dissociative electron attachment to gas-phase Ta(SH)4 yielding rearranged Ta(SH)3⁻ and SH | PBE0-D3(BJ)//ωB97X-D3(BJ) (remark: not checked against measurements) | thermochemical threshold at 0 K: 0.50 eV